Computed values

Compound	Case	Method	Remark	log10 of the reactive sticking probability at 300 °C, assuming no blocking by the layer
splitting of surface-bound N2H4 into surface-bound NH2NH and H on the iridium (111) surface already carrying 1.9 cyclopentadienyl ligands per square nanometer	cell cross-section 1.61 nm^2	harmonic transition-state theory on r2SCAN+rVV10//rev-vdW-DF2	the same calculation in rev-vdW-DF2 missed its lab check on clean surfaces' barriers; the layer has a lower arrangement that the search missed; any barrier to entering the layer is left out	0.0